Simulation summary

- Pt3Se8 [No. 148]: M11-L density of electronic states g(E) within roughly 0.4 eV on either side of the Fermi level 0.482 states/eV per atom
- S5SeZn6 [No. 12]: GGA-PBEsol density of electronic states g(E) within roughly 0.4 eV on either side of the Fermi level 0.280 states/eV per atom
- HfAuGa [P-6m2]: r²SCAN (remark: doubtful: the cell's symmetry or starting geometry may have kept it from a lower structure) density of electronic states g(E) within roughly 0.4 eV on either side of the Fermi level 0.437 states/eV per atom
- MoTa10V [No. 139]: HSE density of electronic states g(E) within roughly 0.4 eV on either side of the Fermi level 0.998 states/eV per atom, highest Γ-point phonon frequency of the simulation cell 234.2 1/cm, energy relative to the composition-weighted average of Ta5V and Ta5Mo in their P4/mmm forms -0.279 meV atom⁻¹
- TaNbCo6Al4 [I4/mmm]: HSE density of electronic states g(E) within roughly 0.4 eV on either side of the Fermi level 0.342 states/eV per atom
- D022 Al3Nb: HSE density of electronic states g(E) within roughly 0.4 eV on either side of the Fermi level 0.117 states/eV per atom, highest Γ-point phonon frequency of the simulation cell 365.3 1/cm
- Pt3O8 [R-3]: r²SCAN density of electronic states g(E) within roughly 0.4 eV on either side of the Fermi level 0.595 states/eV per atom
- CuRhTa6W4 [No. 139]: r²SCAN+D3(BJ)-ATM density of electronic states g(E) within roughly 0.4 eV on either side of the Fermi level 0.690 states/eV per atom, energy relative to the composition-weighted average of Ta3W2Cu and Ta3W2Rh in their P4/mmm forms 5.482 meV atom⁻¹
- C6Nb5Zr [No. 123]: r²SCAN density of electronic states g(E) within roughly 0.4 eV on either side of the Fermi level 0.345 states/eV per atom
- AgAl [P4/nmm]: optB88-vdW density of electronic states g(E) within roughly 0.4 eV on either side of the Fermi level 0.245 states/eV per atom
- C3GeSi10 [No. 160]: mTASK density of electronic states g(E) within roughly 0.4 eV on either side of the Fermi level 0.078 states/eV per atom
- AuNb6Rh [No. 200]: GGA-PBEsol density of electronic states g(E) within roughly 0.4 eV on either side of the Fermi level 1.007 states/eV per atom, shear modulus (VRH average) 86.61 GPa, Hill-averaged Young's modulus 228.6 GPa, highest Γ-point phonon frequency of the simulation cell 280.8 1/cm, energy relative to the composition-weighted average of Nb3Rh and Nb3Au in their Pm-3n forms -1.813 meV atom⁻¹, Voigt-Reuss-Hill Poisson ratio ν_VRH 0.320
- ordered GeS0.5Se0.5Te [No. 156]: LDA+SOC density of electronic states g(E) within roughly 0.4 eV on either side of the Fermi level 0.517 states/eV per atom
- S3W [No. 74]: DFT-LDA density of electronic states g(E) within roughly 0.4 eV on either side of the Fermi level 0.531 states/eV per atom, highest Γ-point phonon frequency of the simulation cell 513.5 1/cm
- B6Ta2W [No. 166]: GGA-PBEsol density of electronic states g(E) within roughly 0.4 eV on either side of the Fermi level 0.369 states/eV per atom, shear modulus (VRH average) 185.0 GPa, Hill-averaged Young's modulus 465.4 GPa, highest Γ-point phonon frequency of the simulation cell 839.8 1/cm, Voigt-Reuss-Hill Poisson ratio ν_VRH 0.258, longitudinal sound velocity v_l (polycrystalline) 6.699 km/s
- GeHfMn [No. 189]: HSE12s density of electronic states g(E) within roughly 0.4 eV on either side of the Fermi level 0.288 states/eV per atom, spin polarization near the Fermi level -47.32 %, largest local spin magnetic moment μ_spin 4.134 μB